Calculated properties

When a (001) film of ScAs (about 14 Å thick, with Lu for the outermost Sc) is calculated with r2SCAN+SOC, the workfunction is 4.11 eV.

We ran DFT-HSE06 on a (11-20) thin film of KTl (roughly 11 angstroms thick) and found that its workfunction is 2.52 eV.

We ran DFT (LDA) on a (110)-oriented surface of Y3Ru2Au (P4/mmm) (7.2 Å slab) and found that its workfunction is 3.45 eV.

We ran DFT-HSE06 on the (001) surface of ZrTaSi (I4/mmm) (21.9 Å film) and found that its workfunction is 3.04 eV.

We ran OFR2 on a (100) thin film of SrZn2Al2 (film thickness ~8 Å, plane indexed on the ordered lattice, Ga replacing the outermost Al atoms) and found that its workfunction is 3.57 eV.

When the (110) surface of LiMoOsAl (F-43m) (8.5 Å film) is calculated with r2SCAN+SOC, the workfunction is 4.04 eV.

When a (11-20)-oriented surface of LaIrAl2 (R3m) (6.5 Å slab) is calculated with vdW-DF, the workfunction is 3.35 eV.

When a (11-20)-oriented surface of NiAgCu4Al2 (R3m) (8.3 Å slab) is calculated with SG4, the workfunction is 4.70 eV.

We ran DFT-HSE06 on the (001) surface of Ir6NiGa5 (Immm) (19.1 Å film) (remark: doubtful) and found that its workfunction is 5.07 eV.

When a (10-10)-oriented surface of Sc2Fe3Cu (P6_3/mmc) (8.3 Å slab) is calculated with DFT-r2SCAN, the workfunction is 3.36 eV.

When a neutral Te-site vacancy (VTe) (next to 2 Nb and 3 Te) in a sheet of NbGeTe4 (36-atom simulation cell) is calculated with DFT-HSE06 (remark: doubtful: the cells may differ in a second way, such as a distortion that only some of them made, so their differences needn't come from the stated change), the workfunction is 4.15 eV.

When a (100)-oriented surface of BaCuSn (P4/nmm) (11.7 Å slab) is calculated with DFT (LDA), the workfunction is 2.61 eV.

When the (010) surface of CaMg5Ag2 (Immm) (13.0 Å film) is calculated with DFT-HSE06, the workfunction is 3.36 eV.

We ran HISS on a (100)-oriented surface of Sc4SiPS2 (I-4m2) (7.9 Å slab) and found that its workfunction is 3.38 eV.

We ran DFT-HSE06 on a (001)-oriented surface of YNiIn2 (Cmcm) (14.5 Å slab) and found that its workfunction is 4.07 eV.

When a (110) thin film of Co2Pt (~7 Å thick ({100} of the parent cubic lattice), outermost Co replaced by Ni) is calculated with PBEsol+SOC, the workfunction is 5.19 eV.

We ran DFT-HSE06 on a (100)-oriented surface of tetragonal Heusler MnRh2Sb (6.1 Å slab) and found that its workfunction is 4.39 eV.

We ran DFT-HSE06 on the (100) surface of Rh2ZnIn2 (P4/mbm) (9.8 Å film) and found that its workfunction is 4.13 eV.

When a sheet of TaMoS4 (Pc) (1 layer) is calculated with r2SCAN+D3(BJ), the workfunction is 6.12 eV.

When a (100)-oriented surface of Y2SiS (I4_1/amd) (11.2 Å slab) is calculated with optB88-vdW, the workfunction is 3.99 eV.

When the (110) surface of Sc5GeTe4 (I4/m) (12.9 Å film) is calculated with DFT-HSE06, the workfunction is 3.16 eV.

When a (100)-oriented surface of Zr4Zn2S (C2/m) (8.9 Å slab) is calculated with DFT (LDA), the workfunction is 3.84 eV.

When a (10-10)-oriented surface of In3Ga4Ge2 (P-62m) (12.5 Å slab) is calculated with DFT-r2SCAN, the workfunction is 4.10 eV.

We ran DFT-HSE06 on the (100) surface of SrRhZn (P4/nmm) (11.2 Å film) and found that its workfunction is 2.83 eV.